DFT results

Compound, System, Method, Remark, "Energy change on moving Dy from the film's middle to the site, negative if favorable [eV per Dy]"
"m-HfO2 (001) slab in vacuum (P21/c, 6 cation layers)", "2×1 cell, bare, 2 Dy_Hf + 1 V_O per 53 Å² cell, dopants in the second cation layer", PBEsol on r²SCAN+rVV10 geometries, the same calculation in r2SCAN+rVV10 missed its lab check; includes a lasting rearrangement of the host, -0.371